Formula  Space group  Functional  Result
C15 Ir2Sr  -  PET-MAD-S 1.6 (machine-learned potential)  lowest Γ-point phonon frequency excluding acoustic modes (imaginary reported as negative) -31.28 cm⁻¹
SnTaBa2O6  P4/mmm  MACE-MPA-0 (machine-learned potential)  elastic constant C44 60.29 GPa; Poisson's ratio (Voigt–Reuss–Hill average) 0.227; longitudinal wave velocity of the polycrystalline aggregate 4.972 km s⁻¹; shear sound speed (polycrystalline) 2.953 km s⁻¹; θD from elastic constants 391.9 K